Task: estimate the hybrid DFT (HSE06) result for CaMgNiGa₂ [P4/mmm, No. 123] (under 6 GPa).
Answer: calculated bandgap 0.00 eV

Q: What does TPSSh give for K₂GeBr₆ [I4/m, No. 87]?
A: The calculated bandgap is 1.84 eV.

Task: estimate the HSE06@PBE result for Ga4AlAs5 [I-4] (+1.5% biaxial strain in the (001) plane, other dimensions held).
Answer: calculated bandgap 1.22 eV
Measurements on Al0.2Ga0.8As (alloy, F-43m) find a band gap of 1.7 eV (film, host layers of quantum well solar cell).

Q: What does HISS give for Ti2Br5Cl [Amm2] (on the lattice of Zr2Br5Cl)?
A: The calculated bandgap is 3.31 eV.

Task: estimate the DFT (r2SCAN) result for Rb2LiBiF6 [Fm-3m].
Answer: calculated bandgap 5.53 eV

Q: What does DFT-PBEsol give for RbLiGeF₆ [P312, No. 149] (+1% (112̄0) biaxial strain)?
A: The calculated bandgap is 6.18 eV.

Task: estimate the hybrid DFT (HSE06) result for Pb₄SnSe₂Te₃ [R3̄m, No. 166] (+2.25% (0001) biaxial strain).
Answer: calculated bandgap 0.51 eV

Q: What does DFT (r2SCAN) give for Sn₂MnReO₆ [Fm3̄m, No. 225] (using the Pb₂MnReO₆ cell parameters) (remark: doubtful)?
A: The calculated bandgap is 0.00 eV.